{"formula": "rhombohedral PbSi2Ge2C5", "sg": "R3m", "xc": "r2SCAN+rVV10", "remark": "doubtful: it includes the strain energy of another functional's geometry", "mixing energy relative to PbSi4C5 and PbGe4C5 in the R3m structure [meV per atom]": 17.65}